[rev-vdW-DF2] scission of AlH(CH3)Cl* into Al(CH3)Cl* and H* on γ-TiAl(110) terminated by Al: Al-H distance in the transition state (breaking bond) = 2.04 Å, magnitude of the transition state's imaginary frequency (rigid slab) = 304 cm-1, net Bader charge on the adsorbate in the transition state = -1.15 e, zero-point correction to the forward barrier = -0.07 eV
[rev-vdW-DF2] H atom transfer from adsorbed AlHBr2 to the Al-terminated Al3Ta(110) surface, leaving AlBr2*: Al-H distance in the transition state (breaking bond) = 2.60 Å, magnitude of the transition state's imaginary frequency (rigid slab) = 356 cm-1, net Bader charge on the adsorbate in the transition state = -1.17 e, zero-point correction to the forward barrier = -0.06 eV
[rev-vdW-DF2] the reaction AlHCl* → AlCl* + H* on Al-terminated RuAl(100): Al-H distance in the transition state (breaking bond) = 3.44 Å, magnitude of the transition state's imaginary frequency (rigid slab) = 64 cm-1, net Bader charge on the adsorbate in the transition state = -1.24 e, zero-point correction to the forward barrier = -0.05 eV
[rev-vdW-DF2] dissociation of adsorbed AlH3Br into adsorbed AlH2Br and H on Mo(110): Al-H distance in the transition state (breaking bond) = 2.29 Å, magnitude of the transition state's imaginary frequency (rigid slab) = 606 cm-1, net Bader charge on the adsorbate in the transition state = -0.82 e, zero-point correction to the forward barrier = -0.02 eV
[rev-vdW-DF2] reaction AlH(CH3)2* → Al(CH3)2* + H* on Al-terminated θ-CuAl2(001) precovered with 2.2 acac per nm², 1.83 nm² cell, acac: acetylacetonate (remark: the layer has a lower arrangement that the search missed; the surface itself rearranges; counts from the reactant's rearranged layer): Al-H distance in the transition state (breaking bond) = 2.35 Å, magnitude of the transition state's imaginary frequency (rigid slab) = 513 cm-1, zero-point correction to the forward barrier = -0.06 eV
[rev-vdW-DF2] H abstraction from adsorbed AlH2(N(CH3)3), giving AlH(N(CH3)3)* + H*, on W(110): Al-H distance in the transition state (breaking bond) = 1.97 Å, magnitude of the transition state's imaginary frequency (rigid slab) = 209 cm-1, net Bader charge on the adsorbate in the transition state = 0.25 e, zero-point correction to the forward barrier = -0.07 eV
[rev-vdW-DF2] AlH2(a) → AlH(a) + H(a) on RhAl(110)-Al/Rh: Al-H distance in the transition state (breaking bond) = 2.56 Å, magnitude of the transition state's imaginary frequency (rigid slab) = 339 cm-1, net Bader charge on the adsorbate in the transition state = 0.90 e, zero-point correction to the forward barrier = -0.04 eV
[rev-vdW-DF2] reaction AlH(Me-amd)* → Al(Me-amd)* + H* on Al/Sc-terminated Al3Sc(111), Me-amd: N,N'-dimethylacetamidinate: Al-H distance in the transition state (breaking bond) = 2.40 Å, magnitude of the transition state's imaginary frequency (rigid slab) = 193 cm-1, net Bader charge on the adsorbate in the transition state = -0.60 e, zero-point correction to the forward barrier = -0.08 eV